Task: estimate the DD-r2SCAN result for O-site P in sapphire (Al2O3) (net magnetization 0 μB (q = +3), 1 μB (q = +2), metastable geometry for q = +3) (remark: it has rearranged away from the named sites; one charge is never the lowest (negative U)).
Answer: (2+/3+) defect level above the top of the valence band 4.24 eV and (2+/3+) defect level below the bottom of the conduction band 5.90 eV

Task: estimate the DFT-HSE06 result for a-In-Ga-Zn-O (In:Ga:Zn = 1:1:2) containing an O_i defect (site relaxing to an O–O peroxide dimer in the 0 charge state, with two Ga neighbors at 1.89 and 1.97 Å on one end, Zn at 2.10 Å and In at 2.14 Å on the other) (remark: a learned potential made the glass; not checked against measurements, and a related check on crystals missed; one site in one model; includes a lasting rearrangement of the glass).
Answer: (2-/0) defect level above the top of the valence band 1.48 eV

Q: What does rev-vdW-DF2 give for chlorine atom replacing bismuth in a free-standing BiOCl monolayer (remark: one charge is never the lowest in HSE06 (negative U); such values missed their lab check)?
A: The (+/2+) defect level above the top of the valence band is 0.11 eV, the (+/2+) defect level below the bottom of the conduction band is 2.64 eV, the ε(+2/+1) vs. vacuum is -7.55 eV, the (0/+) defect level above the top of the valence band is 0.08 eV, the (0/+) defect level below the bottom of the conduction band is 2.67 eV and the ε(+1/0) vs. vacuum is -7.58 eV.

Q: What does DFT-r2SCAN give for the complex formed by a vacancy on the O sublattice and O-site N in monoclinic ZrO2 (most favourable atomic arrangement for each defect charge) (remark: its two charges lie on unlike sites or axes; not checked against measurements)?
A: The (-/0) defect level above the top of the valence band is 3.66 eV, the linear pressure coefficient of ε(0/-1) − E_VBM is 6 meV/GPa and the pressure coefficient of the energy separation from the (0/-1) level up to the CBM is -5 meV/GPa.